compound, space group, system, functional, remark, result
an adlayer of tmm on Ru/Si-terminated CsCl-type RuSi(110), -, "0.97 nm² cell, tmm: trimethylenemethane", rev-vdW-DF2, -, work function at an adsorbate density of 4.1 nm⁻² 4.34 eV; average Bader charge per adsorbate at a coverage of 4.1 nm⁻² -0.80 e; work function at an adsorbate density of 5.1 nm⁻² 4.42 eV; average Bader charge per adsorbate at a coverage of 5.1 nm⁻² -0.93 e
Ru(10-15) slab with a CH3O adsorbate layer, -, supercell area of 1.35 nm², rev-vdW-DF2, -, work function at an adsorbate density of 10.3 nm⁻² 3.27 eV; average Bader charge per adsorbate at a coverage of 10.3 nm⁻² -0.50 e; work function at an adsorbate density of 11.1 nm⁻² 3.41 eV; average Bader charge per adsorbate at a coverage of 11.1 nm⁻² -0.48 e
Pt (platinum), Fm-3m, "free-standing 1.25 nm diameter [100] nanowire, 32 atoms/cell", RPBE on rescaled PBEsol geometries, this method missed its lab check on elements' work functions, WF 5.18 eV
Ta (tantalum), Im-3m, "free-standing 1.32 nm diameter [100] nanowire, 25 atoms/cell", r2SCAN, "this method missed its lab check on elements' work functions; magnetic here, unlike the bulk, perhaps spuriously", WF 4.22 eV
Co, P63/mmc, "free-standing 0.79 nm thick (0001) film, 4 atomic layers", r2SCAN on rescaled PBEsol geometries, this method missed its lab check on elements' work functions, WF 4.97 eV
Mo (molybdenum), Im-3m, "free-standing 1.1 nm thick (100) film, 7-atomic-layer slab, ordered H adsorption on the top side at a coverage of 10.1 × 10¹⁴ atoms/cm²", r2SCAN, this method missed its lab check on elements' work functions, WF (avg. of top and bottom faces) 4.23 eV
Ir (iridium), Fm-3m, "free-standing 0.67 nm thick (111) film, 3-atomic-layer slab, ordered O adsorption on the top side at a coverage of 7.8 × 10¹⁴ atoms/cm²", RPBE on rescaled r2SCAN geometries, this method missed its lab check on elements' work functions, WF (avg. of top and bottom faces) 5.63 eV
"Cu (111), bare", -, "inhibitor layer of iodoethane (bound by EtI → C2H5* + I*), 1.48 nm² supercell, coverage of 0.7 molecules/nm²", r2SCAN+rVV10, -, surface work function 4.59 eV
Mo/Si-terminated tetragonal MoSi2(110) surface with an adsorbed CH3 layer, -, supercell area of 1.25 nm², rev-vdW-DF2, the surface itself rearranges, work function at an adsorbate density of 8.8 nm⁻² 4.20 eV; average Bader charge per adsorbate at a coverage of 8.8 nm⁻² -0.56 e; work function at an adsorbate density of 9.6 nm⁻² 4.25 eV; average Bader charge per adsorbate at a coverage of 9.6 nm⁻² -0.55 e; work function at an adsorbate density of 10.4 nm⁻² 4.12 eV; average Bader charge per adsorbate at a coverage of 10.4 nm⁻² -0.50 e
an adlayer of Cp on Si-terminated C49-TiSi2(021) (axes a < c < b), -, 1.9 nm² cell, rev-vdW-DF2, -, work function at an adsorbate density of 5.3 nm⁻² 4.12 eV; average Bader charge per adsorbate at a coverage of 5.3 nm⁻² -0.96 e
adsorbed atomic silicon on Si-terminated TaSi2(10-12), -, supercell area of 1.53 nm², rev-vdW-DF2, the surface itself rearranges; at best metastable in rev-vdW-DF2, work function at an adsorbate density of 15.7 nm⁻² 4.69 eV; average Bader charge per adsorbate at a coverage of 15.7 nm⁻² -0.04 e
adlayer of Me-amd on Ni-terminated δ-Ni2Si(100) (axes b < a < c), -, "1.57 nm² cell, Me-amd: N,N'-dimethylacetamidinate", rev-vdW-DF2, -, work function at an adsorbate density of 2.5 nm⁻² 2.94 eV; average Bader charge per adsorbate at a coverage of 2.5 nm⁻² -0.64 e; work function at an adsorbate density of 3.2 nm⁻² 2.70 eV; average Bader charge per adsorbate at a coverage of 3.2 nm⁻² -0.66 e; work function at an adsorbate density of 3.8 nm⁻² 2.43 eV; average Bader charge per adsorbate at a coverage of 3.8 nm⁻² -0.72 e